Simulation summary

Ag4HgGe2S7 (Cc, monoclinic) | r²SCAN | net magnetization 0.00 μB per atom
Rb2MgSnSe4 (I-42m, tetragonal) | r2SCAN+rVV10 | net magnetization 0.00 μB per atom